{"formula": "SrCaIn₂Al₂Te₄Se₄", "sg": "P2", "xc": "HSE06", "energy of mixing from SrCaIn2Al2Te8 and SrCaIn2Al2Se8 in the P422 structure [meV/atom]": 19.92}
{"formula": "SrCaIn₂Al₂TeSe₇", "sg": "P1", "xc": "r2SCAN", "energy of mixing from SrCaIn2Al2Te8 and SrCaIn2Al2Se8 in the P422 structure [meV/atom]": 7.932}